At the non-spin-polarized r²SCAN+rVV10//rev-vdW-DF2 in VASP level, Al(CH₃)F₂* decomposition to Al(CH₃)F* + F* on IrAl(110) (remark: the same calculation in rev-vdW-DF2 missed its lab check; these minima needn't be the lowest) shows a forward energy barrier measured from the nearest reactant-side minimum along the reaction path of 0.793 eV and a reverse barrier height measured from the first local minimum past the saddle point of 0.030 eV.

At the non-spin-polarized r²SCAN+rVV10//rev-vdW-DF2 in VASP level, CCHCC* → CHC* + C2* on Ir(211) (remark: the same calculation in rev-vdW-DF2 missed its lab check; these minima needn't be the lowest) shows a forward energy barrier measured from the nearest reactant-side minimum along the reaction path of 0.589 eV and a reverse barrier height measured from the first local minimum past the saddle point of 0.826 eV.

At the non-spin-polarized r²SCAN+rVV10//rev-vdW-DF2 in VASP level, N₂(ads) → 2 N(ads) on Ru(101̄1) (remark: the same calculation in rev-vdW-DF2 missed its lab check; these minima needn't be the lowest) shows a forward energy barrier measured from the nearest reactant-side minimum along the reaction path of 0.887 eV and a reverse barrier height measured from the first local minimum past the saddle point of 1.904 eV.

At the non-spin-polarized r²SCAN+rVV10//rev-vdW-DF2 in VASP level, the reaction CH3OH* + F* → CH3O* + HF* on Mo(110) (remark: the same calculation in rev-vdW-DF2 missed its lab check; these minima needn't be the lowest) shows a forward energy barrier measured from the nearest reactant-side minimum along the reaction path of 0.632 eV and a reverse barrier height measured from the first local minimum past the saddle point of 0.298 eV.

At the non-spin-polarized r²SCAN+rVV10//rev-vdW-DF2 level, the reaction CH3N* → CH3* + N* on C49-TiSi2(021) (remark: the same calculation in rev-vdW-DF2 missed its lab check; these minima needn't be the lowest) shows a forward energy barrier measured from the nearest reactant-side minimum along the reaction path of 1.425 eV and a reverse barrier height measured from the first local minimum past the saddle point of 2.338 eV.

According to non-spin-polarized r²SCAN+rVV10//rev-vdW-DF2, the reaction CH3N* → CH3* + N* on Rh(111) (remark: the same calculation in rev-vdW-DF2 missed its lab check; these minima needn't be the lowest) has a forward energy barrier measured from the nearest reactant-side minimum along the reaction path of 1.511 eV and a reverse barrier height measured from the first local minimum past the saddle point of 1.172 eV.